At the r²SCAN level, Ag5YBa2S6 (space group C2/m, monoclinic) shows a ρ of 5.58 g/cm³, a ΔE vs. competing phases of -11 meV atom⁻¹ and a cohesive energy of the solid of 4.12 eV atom⁻¹.
According to r²SCAN, K3AgS4C4N4 (space group P2_1/c, monoclinic) has a ρ of 2.17 g/cm³, a ΔE vs. competing phases of 108 meV atom⁻¹ and a cohesive energy of the solid of 4.52 eV atom⁻¹.
At the r²SCAN level, V2Ti2C3 (space group C2/c, monoclinic) shows a ρ of 5.14 g/cm³, a ΔE vs. competing phases of 17 meV atom⁻¹, a cohesive energy of the solid of 6.74 eV atom⁻¹ and a N(E_F) of 0.46 per eV per atom.
According to r²SCAN, AlCuZr4 (space group I422, tetragonal) has a ρ of 6.32 g/cm³, a ΔE vs. competing phases of 28 meV atom⁻¹, a cohesive energy of the solid of 5.28 eV atom⁻¹ and a N(E_F) of 0.68 per eV per atom.
At the r²SCAN level, Zr3AlC2 MAX phase (space group P63/mmc) shows a ρ of 5.61 g/cm³, a ΔE vs. competing phases of 18 meV atom⁻¹, a cohesive energy of the solid of 6.84 eV atom⁻¹ and a N(E_F) of 0.26 per eV per atom. When Zr3AlC2 (P63/mmc) is measured, the density is 5.77 g/cm³ (theoretical density from lattice parameters).
According to r2SCAN+rVV10, Ba2GeAs2 (space group P2_1/c, monoclinic) has a ρ of 5.29 g/cm³, a ΔE vs. competing phases of -23 meV atom⁻¹ and a cohesive energy of the solid of 4.04 eV atom⁻¹.
At the r2SCAN+rVV10 level, Ni2La2Si (space group Immm, orthorhombic) shows a ρ of 7.16 g/cm³, a ΔE vs. competing phases of 41 meV atom⁻¹, a cohesive energy of the solid of 5.16 eV atom⁻¹ and a N(E_F) of 0.52 per eV per atom.
According to r²SCAN, KSbB2O6 (space group Cc, monoclinic) has a ρ of 3.75 g/cm³, a ΔE vs. competing phases of -7 meV atom⁻¹ and a cohesive energy of the solid of 5.50 eV atom⁻¹.
According to r2SCAN+rVV10, Nd4SbTe3 (space group Cmmm, orthorhombic) has a ρ of 7.04 g/cm³, a ΔE vs. competing phases of -1 meV atom⁻¹ and a N(E_F) of 0.50 per eV per atom.
At the r²SCAN level, CoBa2O4 (space group Pnma, orthorhombic) shows a ρ of 5.62 g/cm³, a ΔE vs. competing phases of -11 meV atom⁻¹ and a cohesive energy of the solid of 5.17 eV atom⁻¹.
According to r²SCAN, NbHf4N4 (space group I4/m, tetragonal) has a ρ of 12.67 g/cm³, a ΔE vs. competing phases of 49 meV atom⁻¹, a cohesive energy of the solid of 7.33 eV atom⁻¹ and a N(E_F) of 0.31 per eV per atom.
At the r²SCAN level, MnCd4Te5 (space group I-4, tetragonal) shows a ρ of 5.50 g/cm³, a ΔE vs. competing phases of 6 meV atom⁻¹ and a cohesive energy of the solid of 2.46 eV atom⁻¹.
At the r2SCAN+rVV10 level, InCd2AgS4 (space group Cm, monoclinic) shows a ρ of 4.85 g/cm³, a ΔE vs. competing phases of 27 meV atom⁻¹ and a cohesive energy of the solid of 3.24 eV atom⁻¹.
At the r²SCAN level, Mo4InO6 (space group P4/mbm, tetragonal) shows a ρ of 7.35 g/cm³, a ΔE vs. competing phases of -2 meV atom⁻¹, a cohesive energy of the solid of 5.55 eV atom⁻¹ and a N(E_F) of 0.36 per eV per atom.
According to r²SCAN, TlNbB2O6 (space group Pna21) has a ρ of 5.03 g/cm³, a ΔE vs. competing phases of -4 meV atom⁻¹ and a cohesive energy of the solid of 6.27 eV atom⁻¹.
According to r²SCAN, Sn2OF5 (space group C2/m, monoclinic) has a ρ of 5.05 g/cm³, a ΔE vs. competing phases of -17 meV atom⁻¹ and a cohesive energy of the solid of 4.21 eV atom⁻¹.
At the r²SCAN level, ordered Hf0.5Zr0.5N (space group P6_3/mmc, hexagonal) shows a ρ of 10.40 g/cm³, a cohesive energy of the solid of 7.38 eV atom⁻¹ and a N(E_F) of 0.061 per eV per atom.
At the r²SCAN level, GaHg2CuS4 (space group I-4, tetragonal) shows a ρ of 6.26 g/cm³, a ΔE vs. competing phases of 17 meV atom⁻¹ and a cohesive energy of the solid of 2.89 eV atom⁻¹.
According to r2SCAN+U+rVV10, CuMnCl3 (space group C2/m) has a ρ of 3.58 g/cm³ and a ΔE vs. competing phases of 16 meV atom⁻¹.
According to r2SCAN+rVV10, RhBiS (space group P2_13, cubic) has a ρ of 9.77 g/cm³, a ΔE vs. competing phases of -74 meV atom⁻¹ and a cohesive energy of the solid of 4.31 eV atom⁻¹. Experimentally, RhBiS (P213) has a density of 9.88 g/cm³ (pyrite-type derivative, 298 K, X-ray density).
At the GGA-PBEsol level, SnV3 (space group Cmcm, orthorhombic) shows a ρ of 7.53 g/cm³, a ΔE vs. competing phases of 43 meV atom⁻¹ and a N(E_F) of 0.92 per eV per atom.
At the r²SCAN level, NdBa2SbO6 (space group R-3, rhombohedral) shows a ρ of 6.68 g/cm³ and a ΔE vs. competing phases of -89 meV atom⁻¹.
At the r²SCAN level, TaTiGaO6 (space group Pna2_1, orthorhombic) shows a ρ of 6.93 g/cm³, a ΔE vs. competing phases of 4 meV atom⁻¹ and a cohesive energy of the solid of 6.51 eV atom⁻¹.
According to r2SCAN+rVV10, SiAs4Se8 (space group C222) has a ρ of 2.75 g/cm³, a ΔE vs. competing phases of 118 meV atom⁻¹ and a cohesive energy of the solid of 3.08 eV atom⁻¹.
According to r2SCAN+rVV10, AgBSe2 (space group C2) has a ρ of 6.13 g/cm³, a ΔE vs. competing phases of 44 meV atom⁻¹ and a cohesive energy of the solid of 3.85 eV atom⁻¹.
At the r²SCAN level, SnZrO4 (space group P2/c, monoclinic) shows a ρ of 6.20 g/cm³, a ΔE vs. competing phases of 40 meV atom⁻¹ and a cohesive energy of the solid of 6.12 eV atom⁻¹.
According to optB86b-vdW, In2Mg2S5 (space group P-3m1, trigonal) has a ρ of 3.61 g/cm³ and a ΔE vs. competing phases of 28 meV atom⁻¹.
According to rev-vdW-DF2, BS (space group P6_3/mmc, hexagonal) has a ρ of 2.59 g/cm³ and a ΔE vs. competing phases of 11 meV atom⁻¹.
According to r2SCAN+rVV10, Sn2Ru (space group I4/mcm, tetragonal) has a ρ of 9.68 g/cm³, a ΔE vs. competing phases of 61 meV atom⁻¹, a cohesive energy of the solid of 4.68 eV atom⁻¹ and a N(E_F) of 0.57 per eV per atom.
According to r2SCAN+rVV10, SnS2 (space group R-3m, rhombohedral) has a ρ of 4.38 g/cm³, a ΔE vs. competing phases of -86 meV atom⁻¹ and a cohesive energy of the solid of 3.73 eV atom⁻¹. When SnS2 (P-3m1) is measured, the cohesive energy is 3.49 eV per atom (heats of formation). When SnS2 (berndtite (beta), P-3m1) is measured, the density is 4.46 g/cm³.
According to r2SCAN+U, scheelite-type Mo2CeNaO8 (space group I-4, tetragonal) has a ρ of 4.93 g/cm³ and a ΔE vs. competing phases of -27 meV atom⁻¹.
According to r²SCAN, ruarsite (RuAsS) (space group P2_1/c, monoclinic) has a ρ of 7.09 g/cm³, a ΔE vs. competing phases of -21 meV atom⁻¹ and a cohesive energy of the solid of 4.64 eV atom⁻¹. Experimentally, it has a density of 7.08 g/cm³ (ruarsite).